First-principles data

At the optB88-vdW//rev-vdW-DF2 level, Ir(PF3)(ads) → Ir(ads) + PF3(ads) on IrSi(011) (Si termination, axis order b < a < c) (remark: the same calculation in rev-vdW-DF2 missed its lab check) shows an activation energy from the adsorbed reactant of 1.79 eV.

According to r2SCAN+rVV10//rev-vdW-DF2, Mo(111): H2* → 2 H* (remark: the same calculation in rev-vdW-DF2 missed its lab check) has an activation energy from the adsorbed reactant of 0.07 eV and an apparent activation energy relative to the gas-phase reactant of -0.23 eV.

According to r2SCAN+rVV10//rev-vdW-DF2, the reaction Ru(PF3)* → Ru* + PF3* on Ru(0001) precovered with 5.9 CO per nm² (1.02 nm² cell) (remark: the same calculation in rev-vdW-DF2 missed its lab check on clean surfaces' barriers) has an activation energy from the adsorbed reactant of 0.20 eV and a reverse barrier referenced to the products adsorbed separately of 0.34 eV.

According to optB88-vdW//rev-vdW-DF2, the reaction Rh(acac)* → Rh* + acac* on Rh(111) (acac: acetylacetonate) (remark: the same calculation in rev-vdW-DF2 missed its lab check; the saddle has no imaginary mode on a rigid slab) has an activation energy from the adsorbed reactant of 0.59 eV.